Computed values

r2SCAN+rVV10 gives NSe2 (P1, No. 1) a stiffness matrix element C24 of 0.4 GPa, a stiffness matrix element C25 of -1.2 GPa, a stiffness matrix element C26 of -0.2 GPa, a stiffness matrix element C34 of 0.1 GPa, a stiffness matrix element C35 of 0.6 GPa and a stiffness matrix element C36 of -0.5 GPa.
r2SCAN+rVV10 gives GaIrSe3 (P21/m, No. 11) a stiffness matrix element C44 of 7.9 GPa, a stiffness matrix element C55 of 14.7 GPa, a stiffness matrix element C66 of 36.3 GPa, a stiffness matrix element C15 of -0.8 GPa, a stiffness matrix element C25 of -1.6 GPa and a stiffness matrix element C35 of 7.6 GPa.